Calculated properties

Ir6Pt (C2/m) by r²SCAN => cell volume per atom 14.4 Å3/atom
AgCrRh2 (P4/mmm), on the lattice of MgCrRh2 by PET-OMat-S (machine-learned potential) => elastic stiffness coefficient c44 110.3 GPa, Poisson's ratio (Voigt–Reuss–Hill average) 0.400